DFT results

Compound; Space group; Method; Unit-cell parameter a [Å]; b lattice parameter [Å]; Lattice constant c [Å]
orthorhombic Pr₂Ni₂O₅; Pbam; PBE+U; 5.734; 10.08; 3.949